Within DD-RSH-CAM, Ru_{Zn} in ordered ZnSe0.25S0.75 (P-43m) (an ordered alloy) is found to have a nearest-neighbour Ru–S distance, charge state -1 of 2.42 angstrom and a distance of the Ru atom from the lattice site, charge -1 of 0.07 angstrom.